| Formula | Space group | Case | Method | Remark | Volume per atom [A^3/atom] |
|---|---|---|---|---|---|
| GaHf2O | R3m | - | MACE-MPA-0 (machine-learned potential) | doubtful: it relaxed to a cell whose proportions differ from the given one's by over 8% | 15.8 |
| Be3Fe | P4/mmm | -1.6% [110] uniaxial strain | r²SCAN-L | not the ground state; doubtful: it relaxed to a cell whose proportions differ from the given one's by over 8% | 8.4 |